{"formula": "vacant O site near the interface of SiO2 on the (110) surface of Si0.75Ge0.25 strained to Si", "case": "4.3 Å from interface 1 in a-SiO2, coordinated by 2 Si", "xc": "HISS", "remark": "one site in one model; one charge is only metastable; the same calculation in HSE06 missed its lab check", "transition level above valence band of Si0.75Ge0.25 (+2/+1) [eV]": -0.37, "transition level above valence band of Si0.75Ge0.25 (+2/0) [eV]": -1.42, "transition level above valence band of Si0.75Ge0.25 (+1/0) [eV]": -2.48}